We ran DFT-LDA on a slab model of the (10-10) surface of MnTiBa2Se6 (thickness ≈ 12 Å, Te substituted for the outermost Se) and found that its theoretical VBM–CBM gap is 0.00 eV.
When Co incorporated on the In sublattice (Co_{In}) in spinel In2CdO4 (1/8 substitution) is calculated with HSE, the a-axis lattice constant is 9.081 angstrom, the average bond length at the dopant site (6 nearest neighbors) is 1.967 angstrom and the ΔV/V (per-atom volumes) is -3.515 %.
We ran rVV10 on the neutral Li interstitial (Li_{i}) in ordered HfSe1.5Te0.5 (P2/m, no. 10) (24 atoms per supercell, pure elements as reference) and found that its E_f is -1.40 eV.
When ScBaP (P4/nmm, no. 129) is calculated with r2SCAN+rVV10, the DOS within ~0.4 eV of EF is 0.856 states/eV per atom.
When CrRbSe2 (P-3m1, no. 164) is calculated with GGA-PBEsol, the electron band mass is 0.42 m_0.
We ran r²SCAN on Ta incorporated on the Nb sublattice (Ta_{Nb}) in RuMoNb6 (Pm-3, no. 200) (1/24 substitution) and found that its DOS within ~0.4 eV of EF is 0.940 states/eV per atom.
When a neutral Pd-on-Fe antisite (Pd_{Fe}) (next to 10 Ni and 2 Pt) in Ni7PdPtFe3 (Pmm2, no. 25) (cell size N_atoms = 48) is calculated with GGA-PBEsol, the DOS within ~0.4 eV of EF is 0.900 states/eV per atom, the spin polarization P close to the Fermi level is -52.73 %, the net μ_spin per cell is 52.99 μB and the largest on-site spin moment is 3.021 μB.
When Sr incorporated on the U sublattice (Sr_{U}) in USi3 (Pm-3m, no. 221) (1/8 substitution) is calculated with GGA-PBEsol, the DOS within ~0.4 eV of EF is 0.837 states/eV per atom.